r2SCAN+rVV10 run on α-cristobalite SiO2(101) slab bearing 4.9 single silanols (≡Si-OH) per square nanometer of surface, band of the Si-O stretch of O bonded to Mo and Si (mixed with the Mo-O stretch of O bonded to Mo and Si; one mode per cell) at the reacting site after the step O-MoCl4* + H2O → O-MoCl3(OH)* + HCl (earlier: MoCl5 binds at O-H and loses Cl as HCl), lateral cell size 1.6 nm² (remark: the product may have lower forms) finished: avg. bond length (stretching bonds) = 1.665 Å, Cartesian harmonic force constant k coupling the two atoms along their bond = 14.9 eV/Å², proportion of the band due to the named motion = 39 %
harmonic transition-state theory on optB88-vdW//rev-vdW-DF2 run on surface reaction HCOOH* → HCOO* + H* on the (110) face of molybdenum with 1.1 preadsorbed C6H5CH3 per nm², simulation cell of 1.75 nm² in the surface plane (remark: the same calculation in rev-vdW-DF2 missed its lab check on clean surfaces' barriers) finished: log10 of the rate constant of the forward reaction in s⁻¹ at 200 °C = 8.3, log10 of the rate constant of the forward reaction in s⁻¹ at 300 °C = 9.2, log10 of the rate constant of the forward reaction in s⁻¹ at 400 °C = 9.8, 300 °C reverse rate constant per site at unit coverages, log10(k/s⁻¹) = -2.2
DFT-r2SCAN run on indium gallium oxide (amorphous, 1 In per 2 Ga), O atom (bonded to 1 In and 2 Ga; 3.57 Å from the defect) at interstitial H (charge -1; as a hydroxyl; nearest metals In at 2.5 Å, In at 2.5 Å, In at 2.5 Å, Ga at 2.9 Å and Ga at 3.1 Å) (remark: such values missed their lab check; a learned potential made the glass; metals trap two of the electrons, and in HSE06 such forms are almost never as stable as charge +1; includes a lasting rearrangement of the glass) finished: C_Q(¹⁷O) = 3.26 MHz, asymmetry ηQ of the quadrupole coupling tensor = 0.49
HSE06+rVV10 on r2SCAN+rVV10 geometries run on single Ta atom on suspended monolayer h-BN with a B monovacancy, 4% biaxial tension applied (remark: not checked against measurements; assumes that the spin changes freely; leaving the opening costs more) finished: through-plane migration barrier across the sheet from the landing site = 0.15 eV
r2SCAN on r2SCAN+rVV10 geometries run on bare Co(0001), Cl atom (in Cl3Si; bonded to Si, and to Co of the surface; one of 2 alike) of the adsorbed product of the step SiCl4 → SiCl3* + Cl*, coverage 1.19 per nm² (remark: the product may have lower forms) finished: net Bader charge of the chlorine atom in the ground state = -0.70 e, Bader charge on Cl in the core-hole state, including the charge of the hole = -0.08 e, Bader electrons gained by the adsorbate upon core-hole creation (overestimates the charge transfer) = 0.65
r2SCAN+rVV10//rev-vdW-DF2 run on surface reaction Si2Cl6(ads) → SiCl2SiCl3(ads) + Cl(ads) on Co/Si-terminated CoSi(100) initially covered with CH2CHCH2 at 2.6 per nm², simulation cell of 1.17 nm² in the surface plane (remark: the same calculation in rev-vdW-DF2 missed its lab check on clean surfaces' barriers; the slab's lower magnetic state isn't used) finished: energy of the activated complex relative to the reactant in the gas phase = -1.28 eV, change in apparent activation energy relative to the clean surface, both measured from the gas phase = 0.37 eV
HSE06 on r2SCAN geometries run on amorphous In-Ga-Zn oxide (In:Ga:Zn = 2:1:3), O atom (bonded to 1 In, 1 Ga and 1 Zn; 3.34 Å from the defect) at an O vacancy (charge 0; the missing O was bonded to 2 In and 2 Zn; nearest metals In at 1.6 Å, Zn at 1.8 Å, In at 2.3 Å, Zn at 2.5 Å and Zn at 3.4 Å) (remark: such values missed their lab check; a learned potential made the glass) finished: C_Q(¹⁷O) = 3.18 MHz
harmonic transition-state theory on RPBE//rev-vdW-DF2 run on reaction CH3CH2I* → CH2CH2I* + H* on Ru(0001) precovered with 0.6 p-cymene per nm², 1.59 nm² cell, cymene: p-cymene (remark: any barrier to entering the layer is left out; the saddle is mainly another motion than the bond's breaking; may be too fast, as any rise to the separated fragments isn't counted; a reactant or product has no intact minimum; further bonds break past the saddle) finished: log₁₀ of the reaction probability per gas-surface collision at 300 °C, without blocking by the layer = -2.2
DFT-r2SCAN run on antimony-doped α-Ga2O3 (R-3c), 6.25% Ga-site substitution, 2.6×10²¹ cm⁻³, regularly spaced neutral dopants, constrained to the pristine r2SCAN cell (remark: not checked against measurements) finished: mean Δa/a0 (free cell) = 1.020 %, stress-free strain along c = 0.259 %, strain normal to the c axis if the cell were allowed to relax = 1.401 %, linear lattice strain per unit dopant concentration = 3.94 Å³, computed ΔEg from dopant-induced strain only = -0.358 eV
DFT-PBEsol run on (44-83) twin in WC-type TaN (remark: not checked against measurements; a lower structure may exist) finished: excess energy of the grain boundary per unit area = 3.040 J m⁻²
DFT-r2SCAN run on TiN (Fm-3m, No. 225), bound C–vacancy pair, with the vacancy on the N site,, C adjacent to 6 Ti (remark: rough, from a coarse k-mesh) finished: relaxation volume = 1.7 Å³
PBE0-D3(BJ)//ωB97X-D3(BJ) run on metathesis reaction SiH2I2 + SiF4 → SiHFI2 + SiHF3 in the gas phase (remark: not checked against measurements) finished: 298 K activation enthalpy for the singlet channel measured from the separated-reactant asymptote = 163.9 kJ mol⁻¹